[GGA-PBEsol] Ga₃AlAs₂Sb₂ in C2, #5, Sn_Ga (site 2 of 2), 1 in 12 (remark: doubtful): substitution energy = 0.93 eV
[optB88-vdW] scheelite-type scandium vanadate in I4₁/a, #88, neutral v_V, 24-atom cell: net magnetic moment of the simulation cell (spin only) = 5 Bohr magnetons, max. atomic spin moment m_s = 0.969 Bohr magnetons
[r²SCAN] MgRh₅Zn₄ in P4/mmm, #123, Al_Zn (site 2 of 2), 1 in 16 (remark: doubtful: the average over energy may be far from the value at the Fermi level itself, and can even change the other way): electronic density of states near the Fermi level (within about 0.4 eV) = 0.659 states/eV per atom
[LDA] Nb₄Au in C2/m, #12, (100) face, 20.2 Å film (remark: doubtful: it includes the strain energy of another functional's geometry): surface energy γ = 3.48 J m-2